{"compound": "HgZn2S3", "space_group": "R3m", "system": "(11-20) surface, 3.9 Å film", "method": "HSE06", "surface energy γ [J/m2]": 0.22}
{"compound": "tetragonal CuPt4", "space_group": "#87", "system": "(100)-oriented surface, 9.1 Å film", "method": "r²SCAN", "nearest-neighbor distance averaged over all atoms [angstrom]": 2.670, "film thickness t from the outermost nuclear positions [angstrom]": 8.243, "separation of the closest pair of atoms [angstrom]": 2.629}